Simulation summary

Crystal; Space group; Case; Method; Remark; Energy of substitution [eV]
GaTi2C MAX phase; #194; Si-for-Ga substitution (Si_Ga), sublattice concentration 1/8; DFT-PBEsol; -; -0.33
α-GeTe; #160; Na-for-Ge substitution (Na_Ge), sublattice concentration 1/16; DFT (LDA); doubtful: it includes the strain energy of another functional's geometry; -1.00